crystal; space group; case; functional; remark; smallest-magnitude principal value of the ²⁷Al hyperfine tensor [MHz]; principal ²⁷Al hyperfine coupling of second-largest magnitude [MHz]; principal ²⁷Al hyperfine coupling of largest magnitude [MHz]
wurtzite AlN; P63mc; P on N's site, charge +1, spin 1/2, about C3v symmetry, nucleus: Al with 4 N at 1.86 to 1.92 Å, 4.79 Å from the atom with the most spin, mean of 3 alike; HSE06; the isotropic part lacks core polarization; 2.21; 2.45; 6.61
alpha-Al₂O₃; R-3c; Cr_Al defect, charge 0, spin 3/2, about C3 symmetry, nucleus: Al with 6 O at 1.85 to 1.99 Å, 2.64 Å from the atom with the most spin; HSE06; the isotropic part lacks core polarization; -0.48; -0.48; 2.40